Computed values

According to r2SCAN on r2SCAN+rVV10 geometries, a surface Ga atom (bonded to 3 N, and to O of the adsorbate; level with the adsorbate-free surface's top heavy atom) beside intact adsorbed CoCp(CO)2 on pristine GaN(10-10) (adsorbed at an areal density of 1.01/nm²) has a ground-state partial charge on Ga from Bader analysis of 1.64 e and a final-state Bader charge of Ga, including the core-hole charge of 1.92 e.
At the DFT-r2SCAN level, the Sn_Ga–Zn_Ga pair in monoclinic gallia (defect charge 0, Ga site with CN = 6, host d(Ga–O) = 1.94–2.07 Å) shows a net atomic charge from Bader analysis for one Ga atom 4.0 Å from the center of the defect of 2.00 e, a net atomic charge from Bader analysis for one Ga atom 4.5 Å from the center of the defect of 2.00 e and a net atomic charge from Bader analysis for one Ga atom 4.7 Å from the center of the defect of 2.00 e.